Within transition-state theory on r²SCAN+rVV10, the reaction Hf(NMe2)4 → C8H23HfN4* + H* (by C-H scission; Hf(NMe2)4 = tetrakis(dimethylamido)hafnium) at a full inhibitor layer of trimethoxy(propyl)silane (bound by Si(nPr)(OMe)3 → SiC5H13O2* + CH2O* + ½ H2; 2.0 per nm²) on clean W(110) surface (1.48 nm² cell, gas at 10 Pa) (remark: not checked against measurements; an unconfirmed saddle; assumes that the H is carried off; the inhibitors move aside, over an unknown barrier; with estimated vibrations) is found to have a lg(r_net / s⁻¹) per site, competing pathways excluded, T = 150 °C of -11.5, a lg(r_net / s⁻¹) per site, competing pathways excluded, T = 250 °C of -10.6 and a lg(r_net / s⁻¹) per site, competing pathways excluded, T = 350 °C of -10.0.
The reaction Ru(CO)3(tmm·H)* + H2 → RuH(CO)3(tmm·H)* + H* (with that H on an atom that held the fragment) on amorphous SiO₂ at a coverage of 4.1 OH/nm² after conversion of one O-H* site to O-Ru(CO)₃(tmm·H)* by Ru(tmm)(CO)₃ with no gaseous byproduct (1.45 nm² cell, gas at 10 Pa) was studied in transition-state theory on r²SCAN+rVV10 (remark: not checked against measurements; a by-product's leaving isn't counted; a product has no bond to the surface, and might desorb; one patch of a glass that a learned potential made; other bonds change too; the product can fall back, so it assumes a further step that takes 1 s; the slab has a lower form; with estimated vibrations), where its lg(r_net / s⁻¹) per site, competing pathways excluded, T = 150 °C equals -12.5, its lg(r_net / s⁻¹) per site, competing pathways excluded, T = 250 °C equals -9.6, its lg(r_net / s⁻¹) per site, competing pathways excluded, T = 350 °C equals -8.2 and its lg(r_net / s⁻¹) per site, competing pathways excluded, T = 450 °C equals -8.5.
Within transition-state theory on rev-vdW-DF2//r²SCAN+rVV10, the reaction InCp → In* + C5H5* (InCp = (cyclopentadienyl)indium) on amorphous Al₂O₃ with 7.2 OH/nm² (1.11 nm² cell, gas at 10 Pa) (remark: this method missed its lab check on sticking probabilities; a higher saddle may lie on the way; one patch of a glass that a learned potential made; other bonds change too; the adsorbed molecule has a nearly broken bond; the product can fall back, so it assumes a further step that takes 1 s; the slab has a lower form; with estimated vibrations) is found to have a lg(r_net / s⁻¹) per site, competing pathways excluded, T = 150 °C of -13.6, a lg(r_net / s⁻¹) per site, competing pathways excluded, T = 250 °C of -13.5, a lg(r_net / s⁻¹) per site, competing pathways excluded, T = 350 °C of -13.4 and a lg(r_net / s⁻¹) per site, competing pathways excluded, T = 450 °C of -13.3.
The reaction O-H* + Ru(tmm)(CO)3 → O-Ru(CO)3(tmm·H)* (Ru(tmm)(CO)3 = tricarbonyl(trimethylenemethane)ruthenium) at a full inhibitor layer of aniline (bound by aniline + OH* → C6H6N* + H2O; 4.2 per nm²), less one molecule per cell, on amorphous HfO₂ with 6.7 OH/nm² (1.19 nm² cell, gas at 10 Pa) was studied in transition-state theory on rev-vdW-DF2//r²SCAN+rVV10 (remark: not checked against measurements; one patch of a glass that a learned potential made; the product can fall back, so it assumes a further step that takes 1 s; with estimated vibrations), where its lg(r_net / s⁻¹) per site, competing pathways excluded, T = 150 °C equals -34.8, its lg(r_net / s⁻¹) per site, competing pathways excluded, T = 250 °C equals -29.9 and its lg(r_net / s⁻¹) per site, competing pathways excluded, T = 350 °C equals -27.4.
The reaction N-H* + Mo(C6H6)2 → N-Mo(C6H6)(C6H6·H)* on β-Si₃N₄(0001) surface terminated with 6.0 OH nm⁻² and 6.0 NH nm⁻² (1.50 nm² cell, gas at 10 Pa) was studied in transition-state theory on r²SCAN+rVV10 (remark: this method missed its lab check on sticking probabilities; a higher saddle may lie on the way; a lower path may exist; a structure isn't fully relaxed; from a constrained structure, not a true saddle; its electronic state is in doubt; the path runs on past a lower product; the path was followed in a higher electronic state; the product can fall back, so it assumes a further step that takes 1 s; the saddle may be that of another motion; the slab has a lower form; with estimated vibrations), where its lg(r_net / s⁻¹) per site, competing pathways excluded, T = 150 °C equals -34.6, its lg(r_net / s⁻¹) per site, competing pathways excluded, T = 250 °C equals -30.6, its lg(r_net / s⁻¹) per site, competing pathways excluded, T = 350 °C equals -27.9 and its lg(r_net / s⁻¹) per site, competing pathways excluded, T = 450 °C equals -25.9.
The reaction SiH3(nBu) → C4H11Si* + H* (by C-H scission; SiH3(nBu) = butylsilane) on bare Ru(0001) (1.01 nm² cell, gas at 10 Pa) was studied in transition-state theory on r²SCAN+rVV10 (remark: this method missed its lab check on sticking probabilities; other bonds change too; with estimated vibrations), where its lg(r_net / s⁻¹) per site, competing pathways excluded, T = 150 °C equals 4.4, its lg(r_net / s⁻¹) per site, competing pathways excluded, T = 250 °C equals 4.4, its lg(r_net / s⁻¹) per site, competing pathways excluded, T = 350 °C equals 4.4 and its lg(r_net / s⁻¹) per site, competing pathways excluded, T = 450 °C equals 4.3.
The reaction MoCl5 → MoCl4* + Cl* at a full inhibitor layer of trimethoxy(propyl)silane (bound by Si(nPr)(OMe)3 → SiC5H13O2* + CH2O* + ½ H2; 2.0 per nm²) on clean Mo(110) surface (1.54 nm² cell, gas at 10 Pa) was studied in transition-state theory on r²SCAN+rVV10 (remark: not checked against measurements; an upper limit; the adsorbed precursor is ionized, so this holds only at about one per cell; the inhibitors move aside, over an unknown barrier; with estimated vibrations), where its lg(r_net / s⁻¹) per site, competing pathways excluded, T = 250 °C equals 4.1, its lg(r_net / s⁻¹) per site, competing pathways excluded, T = 400 °C equals 4.1 and its lg(r_net / s⁻¹) per site, competing pathways excluded, T = 550 °C equals 4.0.
Within transition-state theory on optB88-vdW//r²SCAN+rVV10, the reaction [C2H4O]H* + HfCl4 → [C2H4O]HfCl3* + HCl at a full inhibitor layer of ethanol (bound by EtOH → C2H5O* + ½ H2; 4.2 per nm²) on clean Pt(111) surface (1.67 nm² cell, gas at 10 Pa) (remark: not checked against measurements; from a constrained structure, not a true saddle; the reference layer relaxed to a lower form; with estimated vibrations) is found to have a lg(r_net / s⁻¹) per site, competing pathways excluded, T = 150 °C of -0.4, a lg(r_net / s⁻¹) per site, competing pathways excluded, T = 250 °C of 1.9 and a lg(r_net / s⁻¹) per site, competing pathways excluded, T = 350 °C of 1.8.
The reaction HfCl4 → HfCl3* + Cl* at a full inhibitor layer of 3-hexyne (bound by hexyne → C6H9* + ½ H2; 2.8 per nm²), less one molecule per cell, on bare TiN(100) (1.78 nm² cell, gas at 10 Pa) was studied in transition-state theory on optB88-vdW//r²SCAN+rVV10 (remark: not checked against measurements; its electronic state is in doubt; the product can fall back, so it assumes a further step that takes 1 s; with estimated vibrations), where its lg(r_net / s⁻¹) per site, competing pathways excluded, T = 150 °C equals -9.4, its lg(r_net / s⁻¹) per site, competing pathways excluded, T = 250 °C equals -7.4 and its lg(r_net / s⁻¹) per site, competing pathways excluded, T = 350 °C equals -6.2.